{"formula": "one Ru atom on suspended single-layer 1H-MoTe2 with one O substituting for Te on the upper side", "xc": "HSE06+rVV10 on r²SCAN+rVV10 geometries", "remark": "not checked against measurements; a trap on the path costs more to leave; from below, a trap on the path costs more to leave; assumes that the spin changes freely", "penetration barrier from above, relative to the landing site [eV]": 1.57, "E_a for penetration of the sheet from below, from the landing site [eV]": 0.40}
{"formula": "lone titanium (Ti) atom on free-standing pristine monolayer 1H-MoS2, lattice stretched 2% in both in-plane directions", "xc": "rev-vdW-DF2 on r²SCAN+rVV10 geometries", "remark": "not checked against measurements; assumes that the spin changes freely", "penetration barrier through the sheet from the landing site [eV]": 0.92}
{"formula": "single Co adatom on a free-standing pristine 1H-WSe2 monolayer", "xc": "RPBE on r²SCAN+rVV10 geometries", "remark": "not checked against measurements", "penetration barrier through the sheet from the landing site [eV]": 0.94}
{"formula": "one W atom on free-standing graphene with a six-atom hole (one ring) whose 6 rim atoms are replaced by O", "xc": "rev-vdW-DF2 on r²SCAN+rVV10 geometries", "remark": "not checked against measurements; assumes that the spin changes freely", "penetration barrier through the sheet from the landing site [eV]": 1.16}
{"formula": "one Hf atom on a free-standing 1H-WS2 monolayer with a top-bottom S vacancy pair at the closest possible separation", "xc": "rev-vdW-DF2 on r²SCAN+rVV10 geometries", "remark": "not checked against measurements", "penetration barrier through the sheet from the landing site [eV]": 5.20}
{"formula": "single Fe adatom on a free-standing h-BN monolayer containing a single N vacancy", "xc": "RPBE on r²SCAN+rVV10 geometries", "remark": "not checked against measurements; leaving the opening costs more", "penetration barrier from above, relative to the landing site [eV]": 3.18, "E_a for penetration of the sheet from below, from the landing site [eV]": 3.18}
{"formula": "one Cd atom on free-standing graphene with a single C vacancy whose 3 rim atoms are replaced by N", "xc": "r²SCAN+rVV10", "remark": "not checked against measurements", "penetration barrier through the sheet from the landing site [eV]": 4.81}
{"formula": "lone lithium (Li) atom on free-standing pristine monolayer 1H-MoS2, lattice stretched 4% in both in-plane directions", "xc": "r²SCAN+rVV10", "remark": "not checked against measurements; assumes that the spin changes freely", "penetration barrier through the sheet from the landing site [eV]": 3.43}
{"formula": "Ti adatom on a free-standing 1T-HfS2 monolayer with a nearest-neighbour S divacancy across the layer, one vacancy in the top and one in the bottom face", "xc": "r²SCAN+rVV10", "remark": "not checked against measurements; the highest hop lies on one face, not in the crossing", "penetration barrier through the sheet from the landing site [eV]": 1.94}
{"formula": "one sodium atom on free-standing graphene with a double vacancy whose 4 edge atoms are replaced by oxygen", "xc": "HSE06+rVV10 on r²SCAN+rVV10 geometries", "remark": "not checked against measurements", "penetration barrier through the sheet from the landing site [eV]": 0.95}
{"formula": "single Li atom on a freestanding hexagonal-phase SiO2 bilayer, pristine", "xc": "RPBE on r²SCAN+rVV10 geometries", "remark": "not checked against measurements", "penetration barrier through the sheet from the landing site [eV]": 0.60}
{"formula": "one Ti atom on free-standing monolayer 1H-WSe2 with two neighbouring empty Se columns", "xc": "HSE06+rVV10 on r²SCAN+rVV10 geometries", "remark": "not checked against measurements; assumes that the spin changes freely; leaving the opening costs more", "penetration barrier through the sheet from the landing site [eV]": 1.22}
{"formula": "single Al adatom on suspended monolayer 1H (trigonal prismatic) MoS2 with one Mo site occupied by Re", "xc": "r²SCAN+rVV10", "remark": "not checked against measurements", "penetration barrier through the sheet from the landing site [eV]": 2.67}
{"formula": "Ta adatom on free-standing 1H-WSe2 monolayer with a WSe_6 vacancy, one W removed with all six nearest Se", "xc": "HSE06+rVV10 on r²SCAN+rVV10 geometries", "remark": "not checked against measurements; may not be converged; the empty opening is metastable; leaving the opening costs more", "penetration barrier through the sheet from the landing site [eV]": 0.46}
{"formula": "one Rh atom on free-standing monolayer 1H-NbS2 with one S vacancy in the upper face", "xc": "RPBE on rev-vdW-DF2 geometries", "remark": "not checked against measurements; a trap on the path costs more to leave; from below, a trap on the path costs more to leave", "penetration barrier from above, relative to the landing site [eV]": 1.38, "E_a for penetration of the sheet from below, from the landing site [eV]": 1.33}
{"formula": "Ta adatom on a free-standing 1T-PtSe2 monolayer with a nearest-neighbour Se divacancy across the layer, one vacancy in the top and one in the bottom face", "xc": "RPBE on r²SCAN+rVV10 geometries", "remark": "not checked against measurements; a trap on the path costs more to leave", "penetration barrier through the sheet from the landing site [eV]": 0.84}
{"formula": "Mn adatom on a free-standing 1T-PtS2 monolayer with a nearest-neighbour S divacancy across the layer, one vacancy in the top and one in the bottom face", "xc": "rev-vdW-DF2 on r²SCAN+rVV10 geometries", "remark": "not checked against measurements; the empty opening is metastable; a trap on the path costs more to leave; leaving the opening costs more", "penetration barrier through the sheet from the landing site [eV]": 0.80}
{"formula": "single Sn atom on suspended single-layer 1T-SnS2 with one V_S in the top face", "xc": "HSE06+rVV10 on r²SCAN+rVV10 geometries", "remark": "not checked against measurements", "penetration barrier from above, relative to the landing site [eV]": 2.35, "E_a for penetration of the sheet from below, from the landing site [eV]": 2.25}
{"formula": "one Nb atom on free-standing monolayer h-BN with a single B vacancy", "xc": "r²SCAN+rVV10", "remark": "not checked against measurements; assumes that the spin changes freely; leaving the opening costs more", "penetration barrier through the sheet from the landing site [eV]": 1.54}
{"formula": "one phosphorus atom on free-standing single-layer hexagonal BN containing a single nitrogen vacancy", "case": "the relaxed defect's two sides differ, and one is called the upper", "xc": "rev-vdW-DF2 on r²SCAN+rVV10 geometries", "remark": "r2SCAN+rVV10 missed the one such barrier measured; only between two bound sites, not for getting free; leaving the opening costs more; partly strain, at r2SCAN+rVV10's lattice constant", "barrier to pass through the sheet from where it lands (from above) [eV]": 2.31, "barrier to pass through the sheet from where it lands (from below) [eV]": 2.31}
{"formula": "one Zn atom on free-standing pristine monolayer 1H-MoSe2", "xc": "HSE06+rVV10 on r²SCAN+rVV10 geometries", "remark": "not checked against measurements", "penetration barrier through the sheet from the landing site [eV]": 3.29}
{"formula": "one Au atom on a free-standing 1H-MoSe2 monolayer with a top-bottom Se vacancy pair at the closest possible separation", "xc": "RPBE on r²SCAN+rVV10 geometries", "remark": "not checked against measurements", "penetration barrier through the sheet from the landing site [eV]": 2.63}
{"formula": "single Pd atom on suspended h-BN monolayer with a tetravacancy centred on one N whose 6 edge atoms are substituted by O", "xc": "HSE06+rVV10 on r²SCAN+rVV10 geometries", "remark": "not checked against measurements", "penetration barrier through the sheet from the landing site [eV]": 0.09}
{"formula": "Ni/1H-MoSe2 monolayer with one upper-face Se monovacancy (one Ni atom, no substrate)", "xc": "HSE06+rVV10 on r²SCAN+rVV10 geometries", "remark": "not checked against measurements", "penetration barrier from above, relative to the landing site [eV]": 2.71, "E_a for penetration of the sheet from below, from the landing site [eV]": 1.03}